{"formula": "Hf2PtS3Se3", "sg": "Cm", "case": "sheet, 1 layer", "xc": "optB88-vdW", "E_vac − E_CBM [eV]": 4.9}
{"formula": "GaRh6Sc5", "sg": "Immm", "case": "neutral missing Sc atom (site 2 of 3), 24-atom cell", "xc": "DFT-PBEsol", "mean density of states in a window of roughly ±0.4 eV centred on EF [states/eV per atom]": 0.337}
{"formula": "HgMnSe2", "sg": "R-3m", "case": "(11-20) surface plane, 8.4 Å film", "xc": "DFT-HSE06", "work function φ [eV]": 5.5}
{"formula": "Ir3MnLa2P4", "sg": "P-4m2", "case": "substitutional Mo on the Mn site, 1 in 4", "xc": "DFT-r2SCAN", "lattice constant a [Å]": 4.230, "cell parameter along the c axis [Å]": 9.679, "change in average atomic volume [%]": 3.179}
{"formula": "Bi2In2Te5", "sg": "P-3m1", "case": "substitutional Zn on the In site, 1 in 8", "xc": "r2SCAN+rVV10", "remark": "doubtful: it includes the strain energy of another functional's geometry", "substitution energy E_sub [eV]": 0.1}
{"formula": "Ga3N2P", "sg": "P3m1", "xc": "DFT-HSE06", "mean density of states in a window of roughly ±0.2 eV centred on EF [states/eV per atom]": 0.043}
{"formula": "Al5Mn", "sg": "P6322", "case": "(10-10) surface plane, 4.1 Å film", "xc": "DFT-r2SCAN", "calculated VBM–CBM gap [eV]": 0.0}
{"formula": "Bi2YLa", "sg": "R-3m", "xc": "TM", "mean density of states in a window of roughly ±0.4 eV centred on EF [states/eV per atom]": 0.183}